{"formula": "Ge", "case": "Hf(Ge) defect, charge state 0, optimized geometry with off-center Hf, similar to an interstitial-vacancy complex", "xc": "HSE06", "remark": "rough, as its electronic state depends on the k-points", "hafnium–germanium separation for the 10th closest Ge in the combined coordination environment of Hf and its unrelaxed site [Å]": 4.24, "radial force constant for the 10th shortest Hf–Ge contact (counting Ge atoms neighbouring Hf or its unrelaxed site) [eV/Å²]": 0.3}